Simulation summary

TlSn$_2$Br$_5$ (I4/mcm), (001) surface plane, terminated by a half-occupied layer of Tl, with 2 Br beneath, from the bulk band edges / HSE / E$_{vac}$ − E$_{CBM}$ 3.2 eV
KLiYF5 (P21/c), (010) surface, ending in F over K, F, F and F, from the bulk band edges / HSE / E$_{vac}$ − E$_{CBM}$ -0.2 eV
CaCuAs (P6$_3$/mmc), (0001) surface plane, terminated by a half-occupied layer of Ca, with CuAs beneath, from the bulk band edges / r²SCAN (remark: The ionisation energy lies outside the usual range, so it may be wrong) / E$_{vac}$ − E$_{CBM}$ 1.4 eV
high-temperature La$_2$WO$_6$, (100) surface plane, terminated by 2 O, with La$_2$WO$_2$ beneath, from the bulk band edges / r²SCAN / E$_{vac}$ − E$_{CBM}$ 4.2 eV
NiCoCr$_4$S$_8$ (F$\bar{4}$3m), (100) surface plane, Cr$_2$S$_4$-terminated, with Co, Cr$_2$S$_4$ and Ni beneath, from the bulk band edges / HSE / E$_{vac}$ − E$_{CBM}$ 5.4 eV
AgCoF$_6$ (P$\bar{1}$), (12$\bar{1}$) surface plane, terminated by 0.5 F (out of AgCoF$_2$), with 0.5 F (out of 2 F), 0.5 F (out of 2 F), a half-occupied layer of AgCoF$_2$, 1.5 F (out of 2 F), 1.5 F (out of 2 F), AgCoF$_{1.5}$ (out of AgCoF$_2$) and 2 F beneath, from the bulk band edges / r²SCAN+U+rVV10 / E$_{vac}$ − E$_{CBM}$ 8.7 eV
NH$_4$Sn(SO$_4$)F (P2$_1$/c), (010) surface plane, SnO-terminated, with SO beneath, from the bulk band edges / r²SCAN+rVV10 / E$_{vac}$ − E$_{CBM}$ 2.1 eV
PbZr$_3$O$_8$ (I$\bar{4}$2m), (114) surface plane, terminated by a half-occupied layer of O, with 2 O (out of 3 O) and PbZr beneath, from the bulk band edges / r²SCAN / E$_{vac}$ − E$_{CBM}$ 5.2 eV
AgPtGaO4 (Imma), (001) surface, ending in half a plane of Ga over 2 O, from the bulk band edges / r²SCAN / E$_{vac}$ − E$_{CBM}$ 3.7 eV
SrGa$_2$O$_4$ (Ama2), (100) surface plane, SrO-terminated, with GaO beneath, from the bulk band edges / r²SCAN / E$_{vac}$ − E$_{CBM}$ 2.8 eV
KCaBr3 (Pnma), (010) surface, ending in half a plane of KBr over Br, from the bulk band edges / HSE / E$_{vac}$ − E$_{CBM}$ 1.3 eV
Cu$_3$PSe$_4$ (I$\bar{4}$2m), (001) surface plane, terminated by a half-occupied layer of Cu, with 2 Se beneath, from the bulk band edges / HSE / E$_{vac}$ − E$_{CBM}$ 4.0 eV
Ba$_3$B$_2$N$_4$ (P2$_1$2$_1$2$_1$), (011) surface plane, terminated by a half-occupied layer of Ba$_2$N$_2$, with Ba beneath, from the bulk band edges / HSE / E$_{vac}$ − E$_{CBM}$ -0.1 eV
NiPtF$_6$ (R$\bar{3}$), (0001) surface plane, terminated by a half-occupied layer of Ni, with 3 F beneath, from the bulk band edges / HSE / E$_{vac}$ − E$_{CBM}$ 6.8 eV
BiIn$_2$S$_4$ (P4/nnc), (110) surface plane, terminated by a half-occupied layer of Bi, with S beneath, from the bulk band edges / HSE / E$_{vac}$ − E$_{CBM}$ 3.0 eV
Ba$_2$CaF$_6$ (Immm), (013) surface plane, F-terminated, with 2 F beneath, from the bulk band edges / HSE / E$_{vac}$ − E$_{CBM}$ 0.2 eV
triclinic UH12C8O6(111) (P-1, triclinic), outermost layer O (out of CO), subsurface H, C, O, H, HCO, C (out of CO) and H, from the bulk band edges / HSE / E$_{vac}$ − E$_{CBM}$ 5.1 eV
BaSbSe$_2$F (P$\bar{1}$), (001) surface plane, Se-terminated, with Sb$_2$Se beneath, from the bulk band edges / HSE / E$_{vac}$ − E$_{CBM}$ 4.1 eV
ordered Cd$_{0.5}$Zn$_{0.5}$Se (Pnma), (100) surface plane, CdSe-terminated, with Zn beneath, from the bulk band edges / r²SCAN+rVV10 / E$_{vac}$ − E$_{CBM}$ 5.0 eV
CdIn2S4 (Fd-3m), (110) surface, ending in half a plane of S over half a plane of In, half a plane of S and CdInS2, from the bulk band edges / r²SCAN / E$_{vac}$ − E$_{CBM}$ 5.1 eV
BaCuO2 (Cmcm), (010) surface, ending in O over Ba, from the bulk band edges / HSE / E$_{vac}$ − E$_{CBM}$ 0.7 eV
BaSnO2 (P21/c), (010) surface, ending in BaSnO over O, from the bulk band edges / HSE / E$_{vac}$ − E$_{CBM}$ 1.6 eV
LaY$_3$Se$_6$ (P2$_1$/m), (001) surface plane, terminated by a half-occupied layer of Y, with Se beneath, from the bulk band edges / r²SCAN+rVV10 / E$_{vac}$ − E$_{CBM}$ 3.8 eV
PbAl$_2$O$_4$ (Ama2), (120) surface plane, terminated by a half-occupied layer of O, with O and Al beneath, from the bulk band edges / HSE / E$_{vac}$ − E$_{CBM}$ 2.2 eV